Compound & Symmetry & Functional & Result \\
\hline
Cs3Li2NpBr9 & P-3m1, no. 164 & HSE06 & calculated smallest direct gap 2.44 eV \\
CdZnSn2Sb4 & I-4, no. 82 & HSE06 & calculated smallest direct gap 0.36 eV; calculated band-gap energy (incl. SOC) 0.10 eV; calculated direct band gap with SOC 0.10 eV \\
AmIBr & Pnma, no. 62 & HSE06 & calculated smallest direct gap 2.10 eV \\
NaCmMo2O8 & I-4, no. 82 & HSE06 & calculated smallest direct gap 4.66 eV; calculated band-gap energy (incl. SOC) 4.16 eV \\
CsRbGa2H8 & R-3m, no. 166 & r²SCAN & calculated smallest direct gap 5.26 eV \\
Rb2BaZn2O4 & C2/m & r²SCAN & calculated smallest direct gap 2.46 eV \\
AcAgO2 & P6_3/mmc, no. 194 & r²SCAN & calculated smallest direct gap 3.05 eV; calculated band-gap energy (incl. SOC) 2.77 eV \\
RaYAgS3 & C2/m & HSE06 & calculated smallest direct gap 2.03 eV; calculated band-gap energy (incl. SOC) 1.98 eV; calculated direct band gap with SOC 2.02 eV \\
K2PtH6 & Fm-3m, no. 225 & GW (G0W0@r²SCAN) & calculated smallest direct gap 6.84 eV; spectral weight of the quasiparticle peak at the VBM 0.81; quasiparticle weight at the conduction band minimum 0.85; calculated band-gap energy (incl. SOC) 6.51 eV; calculated direct band gap with SOC 6.68 eV \\
Ba3Al2HfO8 & P-3m1, no. 164 & r²SCAN & calculated smallest direct gap 4.69 eV; calculated band-gap energy (incl. SOC) 4.58 eV \\
BaAg2MnV2O8 & P-3 & HSE06 & calculated smallest direct gap 3.58 eV \\
AgCuV2O6 & C2/c, no. 15 & r²SCAN & calculated smallest direct gap 1.07 eV \\
SnTe3O8 & Ia-3, no. 206 & HSE06 & calculated smallest direct gap 4.65 eV; calculated band-gap energy (incl. SOC) 4.61 eV; calculated direct band gap with SOC 4.61 eV \\
Ba2InO3Br & P4/nmm, no. 129 & GW (G0W0@r²SCAN) & calculated smallest direct gap 4.31 eV; spectral weight of the quasiparticle peak at the VBM 0.77; quasiparticle weight at the conduction band minimum 0.83; calculated band-gap energy (incl. SOC) 3.70 eV; calculated direct band gap with SOC 4.27 eV \\
CaYbGe2N4 & I-4, no. 82 & HSE06 & calculated smallest direct gap 2.07 eV; calculated band-gap energy (incl. SOC) 1.46 eV; calculated direct band gap with SOC 1.46 eV \\
Sr2SnSe3 & P-3m1, no. 164 & r²SCAN+rVV10 & calculated smallest direct gap 1.63 eV; calculated band-gap energy (incl. SOC) 1.57 eV \\